trigonal I1 Mg2 P1 [#156] by PET-OMAD-S (machine-learned potential) → bulk modulus 25 GPa
tetragonal Br1 Cs1 I1 K1 [#99] by PET-OMAD-S (machine-learned potential) → bulk modulus 10 GPa
monoclinic Ge6 Si5 Sn1 [#8] by SevenNet-l3i5 (machine-learned potential) → bulk modulus 70 GPa
tetragonal Li2 Mg1 Sb1 [#123] by PBE → bulk modulus 36 GPa
monoclinic Al2 As1 P1 [#8] by PBE → bulk modulus 75 GPa
orthorhombic Al1 Cu6 Sn1 [#25] by SevenNet-l3i5 (machine-learned potential) → bulk modulus 125 GPa
trigonal Hf1 S1 Se1 [#156] by optB88-vdW → bulk modulus 40 GPa
B2 iron rhodium [#221] by r2SCAN → bulk modulus 217 GPa
MgScGaO4 [R3m] by SevenNet-l3i5 (machine-learned potential) → bulk modulus 151 GPa
PtCo3Si4 [R3] by GFN1-xTB (tight binding) → bulk modulus 147 GPa
hexagonal Al1 Ga1 In2 O6 [#187] by PBEsol → bulk modulus 192 GPa
trigonal Cl1 Cu2 I1 [#156] by PET-MAD-S 1.6 (machine-learned potential) → bulk modulus 49 GPa